Simulation summary

DFT (PBEsol) run on KNaSbNbO6 [F-43m] (remark: doubtful) finished: direction-averaged hole mass m_h (harmonic mean) = 1.435 mₑ
DFT (PBE) run on tetragonal ZrO2 (remark: doubtful) finished: direction-averaged hole mass m_h (harmonic mean) = 1.477 mₑ
r²SCAN+D3(BJ) run on Sn2ZrS6 [C2/m, monoclinic], under biaxial strain of -1.5% in the (001) plane (remark: doubtful) finished: direction-averaged hole mass m_h (harmonic mean) = 1.144 mₑ
DFT (PBEsol) run on InGaYN3 [P3m1, trigonal] (remark: doubtful) finished: direction-averaged hole mass m_h (harmonic mean) = 0.665 mₑ
DFT (PBE) run on InGa2Al2As5 [Cm], +2% biaxial strain in the (001) plane, other dimensions held (remark: doubtful: the gap is so narrow that the bands may be inverted) finished: direction-averaged hole mass m_h (harmonic mean) = 0.067 mₑ
revTPSS run on Si3GeN4SeO [P1, triclinic], under biaxial strain of +1.5% in the (100) plane (remark: doubtful) finished: direction-averaged hole mass m_h (harmonic mean) = 1.901 mₑ
PBE+D3(BJ) run on Na2H3CO4F [P2_1/m, monoclinic], under biaxial strain of -2% in the (010) plane finished: direction-averaged hole mass m_h (harmonic mean) = 5.105 mₑ
LAK run on PtPdS2 [Pmm2, orthorhombic] (remark: doubtful: the gap is so narrow that the bands may be inverted) finished: direction-averaged hole mass m_h (harmonic mean) = 0.672 mₑ
PW91 run on HfO2 [Pbcn], at 6 GPa finished: direction-averaged hole mass m_h (harmonic mean) = 2.507 mₑ
DFT (PBEsol) run on SnS, 2D slab, keeping the SnSe lattice finished: direction-averaged hole mass m_h (harmonic mean) = 0.232 mₑ
r2SCAN meta-GGA run on SnPbO3 [Amm2, orthorhombic] (remark: doubtful) finished: direction-averaged hole mass m_h (harmonic mean) = 0.997 mₑ
revPBE run on MoWSe2Te2 [P-6m2, hexagonal], [1-100] axis strained uniaxially by +2.25% (remark: doubtful) finished: direction-averaged hole mass m_h (harmonic mean) = 0.832 mₑ
r2SCAN meta-GGA run on Ta2AuLiO6 [R3, rhombohedral] (remark: doubtful) finished: direction-averaged hole mass m_h (harmonic mean) = 1.394 mₑ
GLLB-SC run on Cd4P6ICl [C2, monoclinic], under biaxial strain of -0.8% in the (010) plane finished: direction-averaged hole mass m_h (harmonic mean) = 0.530 mₑ
PBE+D3(BJ) run on Li3Cl2F [I4/mmm, tetragonal] (remark: doubtful) finished: direction-averaged hole mass m_h (harmonic mean) = 1.063 mₑ
DFT (PBEsol) run on MgNa2SiO4 [C222_1, orthorhombic] finished: direction-averaged hole mass m_h (harmonic mean) = 3.156 mₑ
PBE+D3 run on Zn3MgO4 [Pm, monoclinic], [100], [001] shear strain component = +1.5% finished: direction-averaged hole mass m_h (harmonic mean) = 0.636 mₑ
DFT (PBE) run on NiBrI [R3m, rhombohedral] finished: direction-averaged hole mass m_h (harmonic mean) = 0.698 mₑ, max. atomic spin moment m_s = 1.258 μB
DFT (PBEsol) run on InTlSeTe [Ima2, orthorhombic], under biaxial strain of +2% in the (010) plane finished: direction-averaged hole mass m_h (harmonic mean) = 0.337 mₑ, E_strain = 3.464 meV atom⁻¹, average in-plane normal stress (+ tensile, − compressive) = 1.031 GPa
LAK run on CdBeSi2P4 [I-4, tetragonal], at a pressure of 4 GPa finished: direction-averaged hole mass m_h (harmonic mean) = 0.343 mₑ
DFT (PBEsol) run on InScO3 [R-3, rhombohedral] finished: direction-averaged hole mass m_h (harmonic mean) = 2.378 mₑ, Hill shear modulus = 62.20 GPa, E_Hill = 162.4 GPa, second-order elastic constant C11 = 272.3 GPa, second-order elastic constant C12 = 123.6 GPa
DFT (PBE) run on InSc3O6 [R3, rhombohedral] (remark: doubtful) finished: direction-averaged hole mass m_h (harmonic mean) = 2.339 mₑ
DFT (PBE) run on TiSiC2 [R3m, rhombohedral], [0001] axis strained uniaxially by -1.6% finished: direction-averaged hole mass m_h (harmonic mean) = 1.379 mₑ, E_strain = 3.093 meV atom⁻¹, uniaxial stress σ (positive in tension) = -5.133 GPa
DFT (PBEsol) run on Hf2N2O [Cm, monoclinic] finished: direction-averaged hole mass m_h (harmonic mean) = 1.257 mₑ